Computed values

Within r²SCAN+SOC, Zr2S (space group P63/mmc, no. 194) is found to have a volume of 20 Å³/atom.
InHfSe (space group P4/nmm, no. 129) was studied in DFT (PBEsol), where its lowest optical phonon at the zone centre (negative if imaginary) equals 49.52 cm⁻¹, its resistivity from phonons at 300 K (in the basal plane) equals 15.13 μΩ cm, its resistivity from phonons at 300 K (along c) equals 126.6 μΩ cm, its electron-phonon coupling constant λ equals 0.406 and its electrons' mean free path at 300 K equals 8.654 nm.
As measured, Kr (solid, Fm-3m) at ambient pressure has an exciton binding energy of 1.5 eV (Frenkel exciton, gap minus lowest exciton energy) and a refractive index of 1.367 (at 589 nm, 67 K). Kr (space group P63/mmc, no. 194) (at p = 1 GPa) was studied in HSE06+BSE, where its binding energy of the lowest direct exciton equals 1.437 eV, its energy of the lowest bright exciton equals 7.317 eV and its refractive index at 589 nm with excitons equals 1.564.
Within r2SCAN meta-GGA, In3ScO6 (space group Pmn21, no. 31) (remark: doubtful) is found to have a hole mass (harmonic mean over directions) of 4.454 m_e.
Ga5AlNi4V2 (space group I4/mmm, no. 139) was studied in PET-OMat-S (machine-learned potential), where its transverse speed of sound in a polycrystal equals 2.702 km/s and its elastic Debye temperature equals 384.9 K.
Within DFT (PBEsol), MgZrMn4 (space group F-43m) is found to have a bulk modulus of 196 GPa.
AgNi2V (space group P4/mmm, no. 123) was studied in DFT-LDA (remark: doubtful: it includes the strain energy of another functional's geometry), where its formation energy equals 0.0 eV/atom.
Within DD-r²SCANH, Cu2N2C2SO (space group Pm, no. 6) is found to have a theoretical smallest direct gap of 4.518 eV.
YSi2 (space group P6/mmm) (-0.8% uniaxial strain along [0001]) was studied in MN12-SX, where its density of states within about 0.2 eV of the Fermi level equals 0.565 states/eV per atom and its mean Fermi velocity equals 7.128 10⁵ m/s.
Ga5B2As4Sb3 (space group R3m, no. 160) was studied in DFT (PBEsol), where its formation energy equals 0.0 eV/atom.
PbNiCoCd (space group F-43m, no. 216) (at the lattice parameters of CdRhNiPb) was studied in r2SCAN meta-GGA (remark: without LO-TO splitting), where its highest zone-center phonon equals 155 cm-1.
Within DFT (PBEsol), InCu2CaS4 (space group I-42m, no. 121) is found to have a resistivity at 300 K of 97 μΩ cm.